DFT results

Cs2AgAuTe2 (space group #187), [0001] axis strained uniaxially by -1%
functional: DFT-PBEsol
average volume per atom: 35.4 Å^3/atom

BiSb3Se2Te4 (space group #160)
functional: r²SCAN+D3(BJ)
average volume per atom: 31.4 Å^3/atom